{"compound": "Nb₂Rh₃Zn", "space_group": "P4/mmm, No. 123", "method": "r2SCAN", "unit cell dimension a [Å]": 2.902, "unit-cell parameter c [Å]": 10.62}